Relaxed structures from a DFT study of an adatom of Pt on free-standing monolayer GaSe

They can include metastable forms and reference structures, such as a clean host or a free molecule. Learned potentials proposed many of the starting structures, and made any amorphous part.

A slab (Ga72PtSe72, charge +2), relaxed in rev-vdW-DF2:
145
Lattice="22.7553 0 0 -11.3777 19.7067 0 0 0 21" pbc="T T F"
Se -0.005 2.207 7.712
Se 3.789 2.208 7.738
Se 7.586 2.194 7.734
Se 11.37 2.194 7.73
Se 15.156 2.198 7.725
Se 5.688 5.481 7.737
Se 9.475 5.478 7.73
Se 13.266 5.478 7.73
Se 17.059 5.474 7.741
Se -3.785 8.749 7.737
Se 0.006 8.757 7.744
Se 3.794 8.758 7.737
Se 7.579 8.756 7.737
Se 11.374 8.756 7.734
Se 15.174 8.754 7.718
Se -5.667 12.026 7.712
Se -1.884 12.036 7.734
Se 1.901 12.039 7.744
Se 9.464 12.037 7.738
Se 13.295 12.028 7.711
Se -7.553 15.309 7.69
Se -3.767 15.317 7.712
Se 0.012 15.326 7.737
Se 7.567 15.323 7.711
Se 11.402 15.333 7.686
Se -9.473 18.588 7.686
Se -5.666 18.602 7.711
Se -1.89 18.611 7.718
Se 1.893 18.619 7.74
Se 18.951 2.17 7.792
Se -1.898 5.468 7.754
Se 1.897 5.479 7.756
Se 5.685 12.04 7.756
Se 3.797 15.332 7.753
Se 5.7 18.632 7.791
Se 9.476 18.615 7.765
Ga 0.029 0.016 8.833
Ga 11.392 13.135 8.819
Ga 9.482 16.39 8.832
Ga -7.576 19.697 8.819
Ga 7.604 0.002 8.899
Ga 11.368 0.01 8.913
Ga 15.144 0.026 8.921
Ga 1.887 3.293 8.915
Ga 5.703 3.297 8.91
Ga 9.484 3.293 8.914
Ga 13.259 3.293 8.913
Ga 17.031 3.294 8.922
Ga 20.854 3.288 8.923
Ga -0.003 6.577 8.926
Ga 3.801 6.578 8.926
Ga 7.588 6.567 8.922
Ga 11.371 6.563 8.914
Ga 15.157 6.573 8.914
Ga 18.953 6.568 8.92
Ga 5.686 9.841 8.926
Ga 9.477 9.835 8.91
Ga 13.282 9.836 8.9
Ga 17.071 9.841 8.907
Ga -1.893 9.851 8.919
Ga 1.902 9.85 8.926
Ga -7.552 13.12 8.883
Ga -3.78 13.131 8.904
Ga 0.004 13.136 8.919
Ga 3.784 13.137 8.926
Ga 7.573 13.142 8.915
Ga -9.435 16.395 8.859
Ga -5.657 16.403 8.883
Ga -1.884 16.425 8.907
Ga 1.892 16.432 8.92
Ga 5.683 16.426 8.923
Ga 7.593 19.702 8.976
Ga 0.157 0.091 11.289
Ga 3.889 0.052 11.276
Ga 11.381 13.029 11.276
Ga -7.54 13.101 11.34
Ga 9.48 16.242 11.289
Ga -9.328 16.334 11.314
Ga -5.634 16.402 11.34
Ga 7.607 0.009 11.362
Ga 11.349 0.014 11.374
Ga 15.09 0.041 11.379
Ga 18.875 0.05 11.44
Ga 1.894 3.302 11.381
Ga 5.712 3.303 11.373
Ga 9.481 3.297 11.374
Ga 13.244 3.302 11.374
Ga 16.991 3.333 11.379
Ga 20.853 3.29 11.38
Ga -0.001 6.578 11.387
Ga 3.803 6.578 11.385
Ga 7.589 6.567 11.382
Ga 11.367 6.563 11.374
Ga 15.144 6.587 11.374
Ga 18.953 6.566 11.381
Ga 5.686 9.84 11.385
Ga 9.477 9.824 11.374
Ga 13.277 9.83 11.362
Ga 17.073 9.837 11.366
Ga -1.893 9.852 11.379
Ga 1.901 9.85 11.386
Ga -3.78 13.131 11.365
Ga 0.003 13.136 11.379
Ga 3.784 13.134 11.387
Ga 7.569 13.131 11.381
Ga -1.879 16.425 11.366
Ga 1.894 16.432 11.381
Ga 5.68 16.425 11.379
Se 3.785 2.168 12.531
Se -5.672 12.022 12.548
Se 9.497 12.061 12.531
Se 13.275 12.062 12.521
Se -7.496 15.276 12.548
Se -3.766 15.324 12.548
Se -5.705 18.602 12.521
Se -0.005 2.171 12.579
Se 7.582 2.187 12.551
Se 11.36 2.197 12.561
Se 15.128 2.214 12.577
Se 18.909 2.267 12.561
Se -1.897 5.468 12.558
Se 1.899 5.473 12.559
Se 5.688 5.473 12.57
Se 9.477 5.477 12.567
Se 13.259 5.486 12.561
Se 17.04 5.504 12.566
Se -3.789 8.751 12.555
Se 0.002 8.759 12.565
Se 3.795 8.757 12.577
Se 7.586 8.76 12.569
Se 11.378 8.763 12.551
Se 15.166 8.773 12.565
Se -1.893 12.041 12.556
Se 1.897 12.041 12.565
Se 5.691 12.041 12.559
Se 0.008 15.329 12.555
Se 3.797 15.331 12.558
Se 7.598 15.342 12.579
Se 11.518 15.318 12.612
Se -9.402 18.496 12.612
Se -1.911 18.608 12.565
Se 1.857 18.62 12.566
Se 5.594 18.62 12.561
Pt 10.823 17.837 12.661
Se 8.921 18.935 13.314

A slab (Ga72PtSe72, charge +1, net moment 1 μB), relaxed in rev-vdW-DF2:
145
Lattice="22.7553 0 0 -11.3777 19.7067 0 0 0 21" pbc="T T F"
Se -0.005 2.21 7.718
Se 3.787 2.205 7.721
Se 7.584 2.193 7.715
Se 11.374 2.192 7.72
Se 15.164 2.194 7.725
Se -1.898 5.464 7.747
Se 1.895 5.477 7.738
Se 5.687 5.478 7.724
Se 9.477 5.477 7.717
Se 13.27 5.476 7.72
Se 17.068 5.471 7.727
Se -3.784 8.748 7.729
Se 0.004 8.754 7.733
Se 3.793 8.758 7.73
Se 7.581 8.759 7.724
Se 11.374 8.758 7.715
Se 15.176 8.753 7.715
Se -5.673 12.032 7.717
Se -1.885 12.037 7.727
Se 1.902 12.042 7.734
Se 5.686 12.043 7.738
Se 9.466 12.04 7.72
Se 13.292 12.03 7.705
Se -7.568 15.317 7.723
Se -3.775 15.319 7.717
Se 0.014 15.326 7.73
Se 3.8 15.334 7.747
Se 7.565 15.322 7.718
Se 11.403 15.329 7.718
Se -9.471 18.589 7.716
Se -5.668 18.603 7.706
Se -1.889 18.61 7.714
Se 1.9 18.612 7.727
Se 18.96 2.161 7.812
Se 5.712 18.629 7.813
Se 9.485 18.61 7.819
Ga 3.813 0 8.839
Ga 11.388 13.119 8.84
Ga 0.043 0.031 8.868
Ga 7.602 0.006 8.892
Ga 11.377 0.005 8.901
Ga 15.144 0.02 8.924
Ga -1.895 3.29 8.938
Ga 1.894 3.295 8.914
Ga 5.698 3.292 8.9
Ga 9.481 3.289 8.898
Ga 13.264 3.29 8.904
Ga 17.036 3.297 8.925
Ga -0.001 6.572 8.92
Ga 3.797 6.573 8.912
Ga 7.586 6.568 8.904
Ga 11.373 6.567 8.898
Ga 15.166 6.567 8.901
Ga 18.957 6.565 8.919
Ga -5.682 9.841 8.901
Ga -1.892 9.849 8.912
Ga 5.687 9.848 8.912
Ga 9.48 9.842 8.9
Ga 13.277 9.836 8.892
Ga 1.898 9.852 8.914
Ga -7.565 13.118 8.894
Ga -3.779 13.13 8.903
Ga 0.006 13.136 8.912
Ga 3.789 13.138 8.92
Ga 7.575 13.135 8.913
Ga -9.45 16.405 8.906
Ga -5.661 16.414 8.894
Ga -1.883 16.423 8.901
Ga 1.897 16.429 8.918
Ga 5.684 16.418 8.938
Ga 9.475 16.37 8.869
Ga 7.596 19.701 9.024
Ga 3.875 0.044 11.293
Ga 0.17 0.117 11.323
Ga 11.382 13.042 11.293
Ga 9.464 16.218 11.324
Ga 7.602 0.01 11.351
Ga 11.357 0.008 11.36
Ga 15.096 0.031 11.378
Ga 1.898 3.305 11.378
Ga 5.702 3.296 11.359
Ga 9.476 3.292 11.357
Ga 13.251 3.298 11.364
Ga 17.003 3.333 11.378
Ga 20.849 3.296 11.395
Ga -0.001 6.575 11.378
Ga 3.798 6.574 11.37
Ga 7.586 6.568 11.363
Ga 11.368 6.569 11.357
Ga 15.153 6.582 11.361
Ga 18.955 6.569 11.377
Ga -5.68 9.838 11.359
Ga 5.687 9.846 11.37
Ga 9.478 9.836 11.359
Ga 13.274 9.834 11.351
Ga -1.892 9.85 11.37
Ga 1.898 9.852 11.373
Ga -7.553 13.103 11.351
Ga -3.778 13.13 11.362
Ga 0.005 13.135 11.37
Ga 3.787 13.136 11.378
Ga 7.568 13.126 11.377
Ga -9.366 16.356 11.364
Ga -5.642 16.411 11.351
Ga -1.879 16.422 11.359
Ga 1.893 16.429 11.377
Ga 5.674 16.424 11.395
Ga 18.891 0.042 11.49
Se 3.793 2.18 12.536
Se 7.583 2.19 12.54
Se 11.361 2.195 12.542
Se 9.477 5.477 12.544
Se 13.26 5.486 12.542
Se 7.586 8.758 12.55
Se 11.376 8.76 12.54
Se 15.166 8.768 12.544
Se -5.672 12.023 12.543
Se 9.489 12.047 12.536
Se 13.277 12.038 12.528
Se -3.766 15.323 12.543
Se -5.684 18.612 12.526
Se -1.906 18.611 12.545
Se 0.004 2.198 12.599
Se 15.133 2.211 12.568
Se 18.904 2.279 12.576
Se -1.896 5.48 12.566
Se 1.901 5.48 12.558
Se 5.69 5.473 12.55
Se 17.041 5.508 12.564
Se -3.788 8.755 12.552
Se 0.003 8.76 12.557
Se 3.795 8.757 12.556
Se -1.89 12.039 12.55
Se 1.897 12.04 12.557
Se 5.686 12.036 12.558
Se 11.512 15.243 12.641
Se -7.503 15.28 12.555
Se 0.005 15.326 12.551
Se 3.787 15.324 12.566
Se 7.58 15.319 12.599
Pt 10.886 17.802 12.565
Se -9.341 18.537 12.644
Se 1.854 18.617 12.563
Se 5.582 18.618 12.575
Se 8.981 18.899 13.295

A slab (Ga72PtSe72), relaxed in rev-vdW-DF2:
145
Lattice="22.7553 0 0 -11.3777 19.7067 0 0 0 21" pbc="T T F"
Se 0.023 2.204 7.348
Se 18.939 2.204 7.349
Se -1.896 5.505 7.35
Se -9.453 18.596 7.347
Se 5.66 18.595 7.347
Se 9.481 18.585 7.35
Se 3.796 2.191 7.396
Se 7.586 2.192 7.397
Se 11.377 2.192 7.398
Se 15.166 2.191 7.396
Se 1.9 5.477 7.397
Se 5.689 5.474 7.401
Se 9.481 5.475 7.4
Se 13.274 5.474 7.402
Se 17.063 5.477 7.397
Se -3.796 8.764 7.393
Se 0.003 8.765 7.392
Se 3.795 8.759 7.398
Se 7.586 8.758 7.4
Se 11.377 8.758 7.4
Se 15.168 8.759 7.398
Se -5.69 12.042 7.394
Se -1.896 12.045 7.391
Se 1.897 12.042 7.394
Se 5.69 12.041 7.398
Se 9.481 12.043 7.402
Se 13.273 12.041 7.398
Se -7.582 15.321 7.392
Se -3.791 15.326 7.391
Se -0.002 15.326 7.391
Se 3.789 15.321 7.392
Se 7.585 15.323 7.397
Se 11.378 15.323 7.398
Se -5.682 18.611 7.391
Se -1.896 18.613 7.394
Se 1.889 18.611 7.392
Ga -1.896 3.297 8.486
Ga -11.364 19.701 8.484
Ga 7.571 19.701 8.483
Ga 7.588 0.001 8.575
Ga 11.375 0.002 8.575
Ga 1.901 3.287 8.589
Ga 5.691 3.284 8.579
Ga 9.481 3.285 8.578
Ga 13.272 3.284 8.58
Ga 17.061 3.287 8.589
Ga -3.791 6.571 8.563
Ga -0.001 6.572 8.563
Ga 3.793 6.571 8.58
Ga 7.585 6.569 8.58
Ga 11.377 6.569 8.58
Ga 15.17 6.571 8.58
Ga -5.691 9.854 8.576
Ga -1.896 9.856 8.57
Ga 1.899 9.855 8.575
Ga 5.69 9.853 8.579
Ga 9.481 9.853 8.58
Ga 13.273 9.853 8.579
Ga -7.585 13.135 8.575
Ga -3.793 13.138 8.572
Ga 0 13.138 8.572
Ga 3.793 13.135 8.575
Ga 7.584 13.136 8.58
Ga 11.379 13.136 8.581
Ga -9.478 16.423 8.562
Ga -5.686 16.421 8.569
Ga -1.896 16.422 8.571
Ga 1.894 16.421 8.569
Ga 5.685 16.422 8.562
Ga 9.481 16.417 8.589
Ga -7.583 19.704 8.561
Ga 3.791 19.704 8.562
Ga -1.896 3.317 10.944
Ga -11.346 19.688 10.941
Ga 7.554 19.689 10.94
Ga 3.795 0 11.022
Ga 7.587 0.001 11.032
Ga 11.376 0.001 11.032
Ga 15.168 0 11.022
Ga 5.692 3.284 11.037
Ga 9.481 3.284 11.036
Ga 13.27 3.284 11.037
Ga -3.793 6.57 11.023
Ga 0.001 6.571 11.023
Ga 3.794 6.573 11.038
Ga 7.585 6.569 11.038
Ga 11.377 6.569 11.038
Ga 15.169 6.573 11.038
Ga -5.69 9.854 11.033
Ga -1.896 9.856 11.027
Ga 1.898 9.854 11.033
Ga 5.689 9.853 11.036
Ga 9.481 9.852 11.038
Ga 13.274 9.853 11.036
Ga -7.585 13.135 11.033
Ga -3.792 13.138 11.03
Ga 0 13.138 11.03
Ga 3.792 13.136 11.033
Ga 7.582 13.133 11.038
Ga 11.38 13.133 11.038
Ga -9.48 16.421 11.022
Ga -5.687 16.421 11.026
Ga -1.896 16.422 11.029
Ga 1.894 16.421 11.026
Ga 5.687 16.421 11.022
Ga 1.899 3.288 11.071
Ga 17.062 3.289 11.071
Ga 9.481 16.411 11.071
Se -0.098 2.131 12.198
Se 19.06 2.131 12.197
Se 3.806 2.181 12.22
Se 7.589 2.188 12.215
Se 11.374 2.188 12.215
Se 15.156 2.181 12.22
Se -1.896 5.465 12.194
Se 1.896 5.492 12.221
Se 5.688 5.474 12.216
Se 9.481 5.473 12.216
Se 13.274 5.474 12.216
Se 17.067 5.492 12.222
Se -3.79 8.758 12.205
Se -0.002 8.758 12.205
Se 3.793 8.763 12.216
Se 7.585 8.758 12.217
Se 11.378 8.758 12.217
Se 15.17 8.763 12.216
Se -5.687 12.044 12.212
Se -1.896 12.044 12.209
Se 1.894 12.044 12.211
Se 5.685 12.04 12.216
Se 9.481 12.043 12.217
Se 13.278 12.04 12.216
Se -7.584 15.33 12.205
Se -3.792 15.327 12.208
Se -0.001 15.327 12.208
Se 3.792 15.33 12.205
Se 7.569 15.318 12.222
Se 11.394 15.319 12.222
Se -9.488 18.616 12.193
Se -5.69 18.611 12.204
Se -1.896 18.61 12.211
Se 1.898 18.611 12.204
Se 5.695 18.616 12.193
Se 9.481 18.722 12.191
Pt 20.857 1.08 13.653

A slab (Ga72PtSe72, charge -1, net moment 1 μB), relaxed in rev-vdW-DF2:
145
Lattice="22.7553 0 0 -11.3777 19.7067 0 0 0 21" pbc="T T F"
Se -9.411 18.551 7.726
Se -0.032 2.238 7.841
Se 3.77 2.183 7.849
Se 7.579 2.186 7.804
Se 11.378 2.188 7.815
Se 15.177 2.197 7.847
Se 5.68 5.47 7.806
Se 9.476 5.476 7.804
Se 13.27 5.477 7.817
Se 17.065 5.469 7.85
Se -3.786 8.747 7.834
Se -0.003 8.742 7.846
Se 3.785 8.761 7.814
Se 7.58 8.764 7.813
Se 11.375 8.764 7.809
Se 15.17 8.762 7.82
Se -5.679 12.034 7.821
Se -1.887 12.033 7.833
Se 1.904 12.043 7.836
Se 5.687 12.051 7.816
Se 9.488 12.055 7.819
Se 13.27 12.055 7.828
Se -7.578 15.313 7.841
Se -3.777 15.317 7.821
Se 0.017 15.326 7.83
Se 3.81 15.342 7.848
Se -5.668 18.6 7.823
Se -1.882 18.606 7.811
Se 1.914 18.613 7.83
Se -1.907 5.434 7.937
Se 1.882 5.465 7.873
Se 7.594 15.347 7.898
Se 11.369 15.357 7.909
Se 5.729 18.641 7.949
Se 9.458 18.633 7.852
Se 18.976 2.179 7.991
Ga -11.294 19.692 8.927
Ga 15.163 0.016 9.048
Ga 1.865 3.264 9.043
Ga 5.683 3.281 8.994
Ga 9.473 3.284 8.982
Ga 13.269 3.288 9.003
Ga 3.796 6.574 9.001
Ga 7.576 6.568 8.982
Ga 11.37 6.574 8.985
Ga 15.164 6.573 9.004
Ga -5.683 9.847 9.002
Ga -1.895 9.844 9.019
Ga 1.895 9.848 9.01
Ga 5.681 9.861 8.991
Ga 9.479 9.864 8.99
Ga 13.27 9.861 8.993
Ga -7.575 13.128 9.007
Ga -3.785 13.13 9.003
Ga 0.007 13.137 9.008
Ga 3.802 13.147 9.013
Ga 7.586 13.134 9.014
Ga 11.374 13.143 9.028
Ga -9.465 16.443 9.048
Ga -5.678 16.408 9.002
Ga -1.884 16.42 8.998
Ga 1.91 16.427 9.018
Ga -7.594 19.674 8.988
Ga -3.778 19.704 8.99
Ga 0.01 19.703 8.996
Ga 17.048 3.297 9.069
Ga -0.007 6.566 9.064
Ga 18.945 6.573 9.05
Ga 5.693 16.427 9.076
Ga 9.487 16.491 9.103
Ga -1.876 3.259 9.182
Ga 7.639 19.694 9.188
Ga 11.42 18.945 11.27
Ga 5.683 3.276 11.449
Ga 9.466 3.284 11.44
Ga 7.575 6.566 11.44
Ga 11.362 6.575 11.442
Ga 5.679 9.858 11.449
Ga 9.478 9.859 11.448
Ga -3.778 19.701 11.445
Ga 15.135 0.009 11.498
Ga 1.861 3.253 11.503
Ga 13.244 3.293 11.46
Ga 16.988 3.335 11.522
Ga -0.017 6.56 11.518
Ga 3.802 6.583 11.453
Ga 15.146 6.591 11.462
Ga 18.94 6.593 11.502
Ga -1.895 9.849 11.479
Ga -5.685 9.853 11.459
Ga 1.895 9.851 11.469
Ga 13.268 9.859 11.45
Ga -7.563 13.111 11.462
Ga -3.782 13.131 11.461
Ga 0.007 13.138 11.465
Ga 3.802 13.147 11.474
Ga 7.578 13.122 11.464
Ga 11.381 13.132 11.483
Ga -9.409 16.387 11.516
Ga -5.661 16.405 11.46
Ga -1.88 16.42 11.455
Ga 1.909 16.425 11.478
Ga 5.715 16.433 11.53
Ga -7.586 19.67 11.451
Ga -0.007 19.702 11.454
Ga 9.593 16.559 11.572
Ga 19.052 0.043 11.671
Ga 20.876 3.197 11.654
Se 3.81 2.164 12.621
Se 7.584 2.186 12.624
Se 11.348 2.192 12.626
Se 1.936 5.497 12.634
Se 5.692 5.469 12.627
Se 9.47 5.475 12.617
Se 13.245 5.489 12.631
Se 3.8 8.765 12.64
Se 7.58 8.754 12.616
Se 11.37 8.758 12.624
Se 15.158 8.777 12.634
Se -5.671 12.029 12.643
Se -1.887 12.045 12.643
Se 1.901 12.044 12.64
Se 5.683 12.024 12.645
Se 9.479 12.027 12.646
Se 13.287 12.029 12.643
Se -3.763 15.319 12.638
Se 0.006 15.325 12.642
Se 7.603 15.268 12.628
Se -5.656 18.603 12.618
Se -1.894 18.608 12.633
Pt 21.425 0.659 12.652
Se 15.099 2.208 12.677
Se -1.945 5.524 12.679
Se 17.015 5.533 12.68
Se -3.804 8.789 12.663
Se 0.004 8.773 12.664
Se -7.507 15.266 12.663
Se 3.789 15.324 12.669
Se 11.438 15.289 12.682
Se -9.348 18.536 12.734
Se 1.857 18.611 12.66
Se 5.624 18.643 12.671
Se 18.812 2.299 12.804
Se 0.092 2.58 13.064
Se 9.024 18.259 13.274

A slab (Ga72PtSe72, charge -2), relaxed in rev-vdW-DF2:
145
Lattice="22.7553 0 0 -11.3777 19.7067 0 0 0 21" pbc="T T F"
Se -9.419 18.558 7.724
Se 3.773 2.184 7.821
Se 7.585 2.189 7.765
Se 11.384 2.19 7.779
Se 15.185 2.193 7.818
Se -0.023 2.269 7.751
Se 1.888 5.47 7.845
Se 5.686 5.477 7.771
Se 9.481 5.483 7.771
Se 13.273 5.481 7.791
Se 17.067 5.464 7.825
Se -3.789 8.74 7.81
Se -0.008 8.736 7.818
Se 3.783 8.761 7.782
Se 7.583 8.775 7.787
Se 11.374 8.776 7.787
Se 15.17 8.763 7.798
Se -5.683 12.033 7.801
Se -1.891 12.025 7.807
Se 1.9 12.036 7.812
Se 5.684 12.049 7.807
Se 9.476 12.075 7.82
Se 13.27 12.061 7.815
Se -7.587 15.323 7.83
Se -3.779 15.312 7.79
Se 0.013 15.318 7.794
Se 3.805 15.337 7.834
Se 7.549 15.327 7.828
Se -5.659 18.597 7.786
Se -1.875 18.603 7.771
Se 1.919 18.606 7.793
Se -1.911 5.422 7.928
Se 11.374 15.367 7.867
Se 9.493 18.639 7.876
Se 18.98 2.163 7.986
Se 5.743 18.627 7.953
Ga 9.479 3.287 8.943
Ga 7.579 6.579 8.949
Ga -3.774 19.702 8.948
Ga 15.173 0.005 9.021
Ga 0.108 0.069 8.962
Ga 1.851 3.258 9.004
Ga 5.686 3.285 8.954
Ga 13.279 3.285 8.969
Ga 17.057 3.287 9.05
Ga -0.007 6.559 9.039
Ga 3.798 6.578 8.969
Ga 11.373 6.584 8.955
Ga 15.169 6.572 8.979
Ga 18.943 6.564 9.032
Ga -5.683 9.845 8.978
Ga -1.897 9.836 8.993
Ga 1.892 9.842 8.983
Ga 5.675 9.862 8.969
Ga 9.477 9.884 8.971
Ga 13.27 9.87 8.973
Ga -7.578 13.141 8.989
Ga -3.787 13.128 8.975
Ga 0.005 13.132 8.979
Ga 3.798 13.145 9.001
Ga 7.568 13.161 9.03
Ga 11.372 13.182 9.006
Ga -5.68 16.408 8.973
Ga -1.883 16.416 8.959
Ga 1.906 16.422 8.989
Ga -7.592 19.667 8.956
Ga 0.02 19.699 8.955
Ga 5.699 16.407 9.093
Ga 9.42 16.428 9.117
Ga -9.495 16.453 9.054
Ga -1.85 3.229 9.156
Ga 7.673 19.668 9.194
Ga 11.455 18.972 11.261
Ga 5.691 3.284 11.408
Ga 9.471 3.289 11.4
Ga 13.25 3.291 11.427
Ga 3.801 6.58 11.419
Ga 7.578 6.58 11.407
Ga 11.365 6.588 11.412
Ga 15.151 6.591 11.436
Ga -5.681 9.844 11.436
Ga 1.89 9.839 11.444
Ga 5.669 9.862 11.425
Ga 9.473 9.889 11.428
Ga 13.268 9.872 11.429
Ga -7.559 13.117 11.445
Ga -3.781 13.126 11.434
Ga 0.004 13.13 11.436
Ga -5.643 16.406 11.43
Ga -1.875 16.414 11.417
Ga 1.904 16.414 11.447
Ga 10.043 16.911 11.448
Ga -7.556 19.674 11.417
Ga -3.766 19.701 11.403
Ga -0.001 19.698 11.413
Ga 1.849 3.23 11.47
Ga 16.99 3.324 11.501
Ga -0.02 6.539 11.492
Ga 18.946 6.57 11.482
Ga -1.896 9.836 11.453
Ga 3.798 13.144 11.462
Ga 7.555 13.215 11.49
Ga 11.371 13.176 11.463
Ga -9.38 16.39 11.53
Ga 3.751 19.699 11.468
Ga 20.906 3.106 11.637
Ga 5.76 16.385 11.556
Ga 19.055 0.005 11.68
Se 3.828 2.174 12.577
Se 7.593 2.189 12.581
Se 11.348 2.191 12.584
Se 15.091 2.2 12.646
Se -1.941 5.479 12.634
Se 1.942 5.485 12.594
Se 5.7 5.475 12.59
Se 9.473 5.479 12.58
Se 13.244 5.49 12.596
Se -3.801 8.773 12.639
Se -0.001 8.755 12.636
Se 3.792 8.752 12.613
Se 7.579 8.761 12.587
Se 11.367 8.768 12.596
Se 15.157 8.776 12.609
Se -5.665 12.02 12.617
Se -1.89 12.034 12.613
Se 1.886 12.029 12.614
Se 5.669 12.007 12.623
Se 13.284 12.039 12.614
Se 9.474 12.051 12.617
Se -3.749 15.315 12.606
Se -0.004 15.317 12.609
Se 3.757 15.318 12.645
Se -5.625 18.605 12.586
Se -1.888 18.607 12.591
Se 1.843 18.605 12.628
Se 5.591 18.629 12.648
Pt 21.452 0.659 12.723
Se 17.011 5.527 12.657
Se -7.459 15.263 12.656
Se 7.569 15.276 12.699
Se 11.481 15.295 12.707
Se -9.3 18.564 12.71
Se 18.804 2.285 12.774
Se 0.128 2.583 13.087
Se 8.963 18.267 13.276
